DFT results

With DFT-r2SCAN, we obtain for Ca₄GeS₅ (I4) a lowest Γ-point phonon frequency excluding acoustic modes (imaginary reported as negative) of 48.17 1/cm, an average high-frequency dielectric constant of 5.667, an orientationally averaged refractive index in the long-wavelength limit of 2.381 and an extraordinary minus ordinary refractive index of -0.014. Calculations on Rb₂PdS₂ (Immm) with PET-OMat-S+D3(BJ) (machine-learned potential) yield a cell volume per atom of 25.8 Å^3/atom.